Calculated properties

* hydrogen–manganese neutral-atom pair in isolation, lowest state identified, atoms colliding head-on, vs. initial relative kinetic energy: scalar-relativistic LDA (remark: not checked against measurements) minimum approach distance at an energy of 1 eV 1.064 Å, minimum approach distance at an energy of 3 eV 0.980 Å, minimum approach distance at an energy of 10 eV 0.817 Å, minimum approach distance at an energy of 30 eV 0.626 Å, minimum approach distance at an energy of 100 eV 0.4309 Å, minimum approach distance at an energy of 300 eV 0.2823 Å
* an isolated pair of neutral S and Sb atoms, lowest electronic state found, head-on collision, by centre-of-mass energy: scalar-relativistic r²SCAN (remark: not checked against measurements) minimum approach distance at an energy of 1 eV 1.765 Å, minimum approach distance at an energy of 3 eV 1.704 Å, minimum approach distance at an energy of 10 eV 1.566 Å, minimum approach distance at an energy of 30 eV 1.364 Å, minimum approach distance at an energy of 100 eV 1.074 Å, minimum approach distance at an energy of 300 eV 0.816 Å
* an isolated pair of neutral Al and Te atoms, lowest electronic state found, head-on collision, by centre-of-mass energy: scalar-relativistic CCSD(T) (remark: not checked against measurements) minimum approach distance at an energy of 1 eV 1.842 Å, minimum approach distance at an energy of 3 eV 1.760 Å, minimum approach distance at an energy of 10 eV 1.585 Å, minimum approach distance at an energy of 30 eV 1.339 Å, minimum approach distance at an energy of 100 eV 1.032 Å, minimum approach distance at an energy of 300 eV 0.790 Å
* cadmium–gold neutral-atom pair in isolation, lowest state identified, atoms colliding head-on, vs. initial relative kinetic energy: scalar-relativistic CCSD(T) (remark: not checked against measurements) minimum approach distance at an energy of 1 eV 2.105 Å, minimum approach distance at an energy of 3 eV 1.981 Å, minimum approach distance at an energy of 10 eV 1.776 Å, minimum approach distance at an energy of 30 eV 1.547 Å, minimum approach distance at an energy of 100 eV 1.268 Å, minimum approach distance at an energy of 300 eV 1.008 Å
* bromine–platinum neutral-atom pair in isolation, lowest state identified, atoms colliding head-on, vs. initial relative kinetic energy: scalar-relativistic Hartree-Fock (remark: not checked against measurements; lacks spin-orbit coupling, which matters here) minimum approach distance at an energy of 1 eV 1.923 Å, minimum approach distance at an energy of 3 eV 1.825 Å, minimum approach distance at an energy of 10 eV 1.644 Å, minimum approach distance at an energy of 30 eV 1.430 Å, minimum approach distance at an energy of 100 eV 1.172 Å
* chromium–tantalum neutral-atom pair in isolation, lowest state identified, atoms colliding head-on, vs. initial relative kinetic energy: scalar-relativistic PBE0 (remark: not checked against measurements; lacks spin-orbit coupling, which matters here) minimum approach distance at an energy of 1 eV 1.675 Å, minimum approach distance at an energy of 3 eV 1.580 Å, minimum approach distance at an energy of 10 eV 1.418 Å, minimum approach distance at an energy of 30 eV 1.247 Å, minimum approach distance at an energy of 100 eV 1.033 Å
* nitrogen–iron neutral-atom pair in isolation, lowest state identified, atoms colliding head-on, vs. initial relative kinetic energy: scalar-relativistic r²SCAN (remark: not checked against measurements) minimum approach distance at an energy of 1 eV 1.216 Å, minimum approach distance at an energy of 3 eV 1.162 Å, minimum approach distance at an energy of 10 eV 1.045 Å, minimum approach distance at an energy of 30 eV 0.890 Å, minimum approach distance at an energy of 100 eV 0.701 Å, minimum approach distance at an energy of 300 eV 0.537 Å
* an isolated pair of neutral Ni and Hg atoms, lowest electronic state found, head-on collision, by centre-of-mass energy: scalar-relativistic r²SCAN (remark: not checked against measurements) minimum approach distance at an energy of 1 eV 2.021 Å, minimum approach distance at an energy of 3 eV 1.868 Å, minimum approach distance at an energy of 10 eV 1.637 Å, minimum approach distance at an energy of 30 eV 1.400 Å, minimum approach distance at an energy of 100 eV 1.130 Å, minimum approach distance at an energy of 300 eV 0.888 Å
* magnesium–silicon neutral-atom pair in isolation, lowest state identified, atoms colliding head-on, vs. initial relative kinetic energy: scalar-relativistic PBE0 (remark: not checked against measurements) minimum approach distance at an energy of 1 eV 1.914 Å, minimum approach distance at an energy of 3 eV 1.759 Å, minimum approach distance at an energy of 10 eV 1.476 Å, minimum approach distance at an energy of 30 eV 1.123 Å, minimum approach distance at an energy of 100 eV 0.808 Å, minimum approach distance at an energy of 300 eV 0.592 Å
* carbon–arsenic neutral-atom pair in isolation, lowest state identified, atoms colliding head-on, vs. initial relative kinetic energy: scalar-relativistic MP2 (remark: not checked against measurements) minimum approach distance at an energy of 1 eV 1.309 Å, minimum approach distance at an energy of 3 eV 1.264 Å, minimum approach distance at an energy of 10 eV 1.160 Å, minimum approach distance at an energy of 30 eV 1.003 Å, minimum approach distance at an energy of 100 eV 0.769 Å, minimum approach distance at an energy of 300 eV 0.555 Å
* an isolated pair of neutral Ir and Tl atoms, lowest electronic state found, head-on collision, by centre-of-mass energy: scalar-relativistic MP2 (remark: not checked against measurements) minimum approach distance at an energy of 300 eV 1.042 Å
* indium–gold neutral-atom pair in isolation, lowest state identified, atoms colliding head-on, vs. initial relative kinetic energy: scalar-relativistic PBE0 (remark: not checked against measurements) minimum approach distance at an energy of 1000 eV 0.758 Å, minimum approach distance at an energy of 3000 eV 0.558 Å
* carbon–mercury neutral-atom pair in isolation, lowest state identified, atoms colliding head-on, vs. initial relative kinetic energy: scalar-relativistic Hartree-Fock (remark: not checked against measurements) minimum approach distance at an energy of 1 eV 1.847 Å, minimum approach distance at an energy of 3 eV 1.656 Å, minimum approach distance at an energy of 10 eV 1.399 Å, minimum approach distance at an energy of 30 eV 1.143 Å, minimum approach distance at an energy of 100 eV 0.878 Å, minimum approach distance at an energy of 300 eV 0.667 Å
* aluminum–cadmium neutral-atom pair in isolation, lowest state identified, atoms colliding head-on, vs. initial relative kinetic energy: scalar-relativistic LDA (remark: not checked against measurements) minimum approach distance at an energy of 1000 eV 0.527 Å, minimum approach distance at an energy of 3000 eV 0.3568 Å
* hydrogen–molybdenum neutral-atom pair in isolation, lowest state identified, atoms colliding head-on, vs. initial relative kinetic energy: scalar-relativistic LDA (remark: not checked against measurements) minimum approach distance at an energy of 1000 eV 0.1849 Å, minimum approach distance at an energy of 3000 eV 0.0986 Å
* an isolated pair of neutral Ni and Rh atoms, lowest electronic state found, head-on collision, by centre-of-mass energy: scalar-relativistic ωB97M-V (remark: not checked against measurements) minimum approach distance at an energy of 1000 eV 0.605 Å, minimum approach distance at an energy of 3000 eV 0.4322 Å